DFT results

## bare Cu(111) versus amorphous SiO2 with 4.1 Si-CH3 per nm², initial uptake of (cyclopentadienyl)tris(dimethylamido)hafnium with no inhibitor, precursor at 10 Pa
transition-state theory on optB88-vdW//r2SCAN+rVV10 (no better than guessing on published processes) results
remark: r2SCAN+rVV10 missed its lab check on sticking probabilities; first steps on ideal surfaces, not a film's selectivity; one patch of a glass that a learned potential made; the limits are for a further step that takes 1 s or no time; the slab may have a lower form; this approach missed its lab check on selectivity; uptake on Cu(111) may be too high
lower limit of log10 of the uptake rate on Cu(111) over that on methylated SiO2 (150 °C): 9.7
lower limit of log10 of the uptake rate on Cu(111) over that on methylated SiO2 (250 °C): 8.4
lower limit of log10 of the uptake rate on Cu(111) over that on methylated SiO2 (350 °C): 7.2
upper limit of log10 of the uptake rate on Cu(111) over that on methylated SiO2 (150 °C): 13.2
upper limit of log10 of the uptake rate on Cu(111) over that on methylated SiO2 (250 °C): 13.8
upper limit of log10 of the uptake rate on Cu(111) over that on methylated SiO2 (350 °C): 13.8

## bare W(110), reaction C4H10N* → C4H9* + HN* at a full inhibitor layer of butylamine (bound by BuNH2 → C4H10N* + ½ H2; 6.1 per nm²), 1.48 nm² cell
r2SCAN+rVV10 results
remark: this method missed its lab check on layers' densities and losses; the products may lie far above their lowest places
ΔE_rxn to the adsorbed products: -0.35 eV

## bare Cu(111), reaction HfCp(NMe2)3 → Hf(C5H5)(NMe2)2* + NMe2* (HfCp(NMe2)3 = (cyclopentadienyl)tris(dimethylamido)hafnium) at a full inhibitor layer of hexafluoroacetylacetone (enol) (bound by Hhfac → C5HO2F6* + ½ H2; 2.7 per nm²), 1.48 nm² cell, gas at 10 Pa
transition-state theory on optB88-vdW//r2SCAN+rVV10 results
remark: not checked against measurements; from a constrained structure, not a true saddle; the inhibitors move aside, over an unknown barrier; with estimated vibrations
decadic logarithm of the rate coefficient in s⁻¹ for reaction out of the adsorbed state at 250 °C: -16.1

## ScN [Fm-3m, No. 225], coherent (111) twin boundary with anions at the boundary plane
LDA on r2SCAN geometries results
remark: not checked against measurements
planar fault energy: 1396 mJ/m²

## gaseous IrBr(CO)2⁺, doublet, cation of: bromodicarbonyliridium
ωB97X-D3(BJ) results
Ir partial atomic charge (Hirshfeld): 0.42 e
Br partial atomic charge (Hirshfeld): 0.11 e
min. signed Hirshfeld charge on one CO ligand: 0.23 e
most positive carbonyl ligand charge (Hirshfeld): 0.24 e
Hirshfeld spin population on the Ir atom: 0.69
Hirshfeld spin population on the Br atom: 0.27

## BaPd2As2 [I4/mmm, No. 139], r2SCAN-relaxed structure
r2SCAN results
average Fermi velocity: 6.51 ×10⁵ m/s

## Al2O3, primary knock-on oxygen atom, structure: corundum, PKA coordination: 4 Al, cell: 190 atoms, temperature: 0 K, recoil angle to [0001]: ~3°, angle from head-on to a bonded neighbor: 49°, impact parameter: 0.3 Å (O atom 4.3 Å ahead), recoil energy: 35.7 eV, one trajectory
HSE06 on r2SCAN geometries results
remark: not checked against measurements
maximum potential energy along the trajectory relative to the perfect crystal: 25.62 eV

## amorphous In-Ga-Zn oxide (In:Ga:Zn = 1:2:1), O atom (bonded to 2 Ga and 1 Zn; 2.47 Å from the defect) at an O vacancy holding one H (charge -1; as H on metal; the missing O was bonded to 1 In, 2 Ga and 1 Zn; nearest metals Ga at 1.6 Å, In at 1.8 Å, Ga at 2.1 Å, Zn at 2.6 Å and Zn at 3.6 Å)
LAK on r2SCAN geometries results
remark: such values missed their lab check; a learned potential made the glass; metals trap two of the electrons, and in HSE06 such forms are almost never as stable as charge +1
¹⁷O quadrupole coupling C_Q (eQV_zz/h): 4.72 MHz

## InGaZnO4 in the amorphous state, O atom (bonded to 3 In and 1 Ga; to 2 In and 1 Ga without the defect; 2.62 Å from the defect) at an O vacancy holding two H (charge +2; as one H on metal and a hydroxyl; the missing O was bonded to 3 In and 1 Zn; nearest metals In at 2.0 Å, In at 2.3 Å, In at 2.4 Å, Zn at 2.4 Å and Zn at 3.0 Å)
r2SCAN results
remark: such values missed their lab check; a learned potential made the glass
¹⁷O quadrupole coupling C_Q (eQV_zz/h): 2.45 MHz
asymmetry ηQ of the quadrupole coupling tensor: 0.23

## monoclinic ZrO2 [P21/c, No. 14], Te_{O}, O site type: 4 × Zr at mean 2.21 Å, spin polarization 0 μB at q = +4 and 1 μB at q = +3
DD-r2SCAN results
remark: it has rearranged away from the named sites; one charge is never the lowest (negative U); an unsure charge correction; the host also self-traps holes; such values missed their lab check
emission FWHM at 0 K for hole capture in charge state +3: 0.56 eV

## reaction MoH2Cp2* → MoH2(Cp)* + (Cp)* on Mo(110) precovered with 1.1 (Cp) per nm², simulation cell of 1.75 nm² in the surface plane
RPBE//rev-vdW-DF2 results
remark: the barrier may be far too high, as the path may not begin at the reactant's lowest pose; the clean surface was searched harder than the layer; the clean surface's value is doubtful
coverage-induced shift of the transition-state energy from its clean-surface value, both relative to the gas phase: 0.64 eV

## SiBr2Cl2 adsorbed on the Si-terminated TiSi(210) surface (b < c < a)
rev-vdW-DF2 results
remark: this method missed its lab check
adsorbate binding energy (negative = attractive): -0.72 eV
formation energy referenced to gas-phase HCl, SiH4, HBr and H2: -3.79 eV

## the gas-phase dissociative ionization e⁻ + SiCl4(PMe3) → SiCl3(PMe3) + Cl⁺ + 2 e⁻
ωB97M-V//ωB97X-D3(BJ) results
remark: not checked against measurements
reaction threshold energy from thermochemistry at 0 K: 17.22 eV

## OH-terminated 4H-SiC(0001) (one OH per surface Si atom), etch step (*C)3Si(OH) + HF(g) → (*C)2SiF(OH) + *CH (HF breaking the Si-C back bond), periodic slab with a lateral area of 0.98 nm²
HSE06-D3(BJ)//r2SCAN+rVV10 with a ωB97M-V cluster correction results
remark: r2SCAN+rVV10 missed its lab check on barriers; on the hexagonally stacked one of this polytype's two terraces
activation energy from the adsorbed state: 3.58 eV
barrier height relative to the separated reactants: 3.14 eV
reverse barrier: 1.63 eV

## gas-phase dissociative ionization e⁻ + MoO2Cl(NEt2) → MoO2(NEt2)⁺ + Cl + 2 e⁻
ωB97M-V//ωB97X-D3(BJ) results
remark: not checked against measurements
reaction threshold energy from thermochemistry at 0 K: 12.20 eV

## aqueous oxidation of the Si-H bond of Si-H on the dimer of a nine-atom cage cut from Si(100) and capped with H (a cluster model of silicon) by H2O2, explicit solvation by 3 extra waters, 1 molar etchant, oxidation in more than one elementary step
ωB97M-V/C-PCM//B3LYP-D4 results
remark: this method missed its lab check; the change with temperature is unreliable
base-10 logarithm of the per-bond Eyring rate in s⁻¹ at 80 °C and an etchant concentration of 1 mol L⁻¹: -9.7

## free-standing HfO2 slab (parent phase: polar orthorhombic Pca21, orientation: (010), cation layers: 5), c as the polar axis, unpassivated
HSE06 on r2SCAN+rVV10 geometries results
remark: not checked against measurements; it may have no barrier to the lower form; only metastable; the k-mesh can miss a band edge
electron affinity Eea of the termination with the higher vacuum energy, using the bulk conduction band edge: 2.41 eV
electron affinity E_vac − EC (bulk EC, lower of the two faces' vacuum levels): 2.34 eV

## trifluoroacetylacetone (enol) adsorbed on bare cubic TaN(100), distorted, associative (non-dissociative) adsorption at 0.65 nm⁻²
rev-vdW-DF2 results
remark: the same calculation in r2SCAN+rVV10 missed its lab check; the thin slab distorts; the surface is metastable, as it has a lower form
electronic adsorption energy ΔE_ads, exothermic negative: -3.50 eV

## gas-phase dissociation CHF2CH2⁺ (rearranged) → CHF2⁺ + CH2, parent molecule: 2,2-difluoroethyl radical
ωB97M-V//ωB97X-D3(BJ) results
remark: not checked against measurements
ΔE_diss(0 K): 5.56 eV

## Sn-O bond breaking by F⁻(aq) in SnO2 modeled as a Sn(OH)3-OSn(OH)3 cluster, 3 additional explicit H₂O, etchant at 1 mol L⁻¹, path starting with binding of the new group at the metal center
ωB97M-V/SMD//B3LYP-D4 results
remark: this method missed its lab check; another path, with a much lower barrier, may be taken instead; the metal has fewer neighbors than in many solids, so may react far more easily than its film; the metal may hold too few waters; ωB97M-V's barriers on metals are below measured ones; forms with a further bridge, which can be much lower, were left out
Gibbs free energy barrier at 25 °C (largest rise from the reactants or any preceding minimum): 35.8 kJ mol⁻¹
base-10 logarithm of the per-bond Eyring rate in s⁻¹ at 25 °C and an etchant concentration of 1 mol L⁻¹: 6.5

## otherwise H-covered Si(001)-2×1, band of the bend of SiH bonded to Cl and two Si (the lower in wavenumber of 2 such; one mode per cell) at the reacting site before the step Cl* + H* → HCl(g) (with one atom from each of two neighbouring top atoms that aren't dimerised (SiH-Cl and GeH-H); each site atom also has an outer H), 2.4 nm² cell
rev-vdW-DF2 results
ν̃_harm: 622 cm-1

## splitting by H3PO4, with water as the solvent, of the Si–O bond in the Si(SiH3)3-OH cluster used to model silicon, 3 additional explicit water molecules, 1 M etchant, direct pathway without adduct formation
ωB97M-V/SMD//B3LYP-D4 results
remark: this method missed its lab check
Gibbs free energy barrier at 25 °C (largest rise from the reactants or any preceding minimum): 57.4 kJ mol⁻¹
base-10 logarithm of the per-bond Eyring rate in s⁻¹ at 25 °C and an etchant concentration of 1 mol L⁻¹: 2.7
log10 of the dilute-limit bimolecular TST rate constant per bond in M⁻¹ s⁻¹ at 25 °C: 2.7

## formation of [In(C3H4N2)2(H2O)4]³⁺ from [In(C3H4N2)(H2O)5]³⁺ and C3H4N2 in water with loss of H2O, ligand, in any protonation state: imidazole
PBE0-D3(BJ)/SMD//B3LYP-D4 with no outer waters results
remark: the same calculation in ωB97M-V/SMD missed its lab check; the method's mean absolute error on like measurements is 8.8 log units
common logarithm of the equilibrium binding constant at 25 °C: 5.0

## CH3OH adsorbed on Si-terminated Mo3Si(110)
rev-vdW-DF2 results
remark: this method missed its lab check
adsorbate binding energy (negative = attractive): -0.75 eV
formation energy (gas-phase references: CH4, H2O, H2): 0.43 eV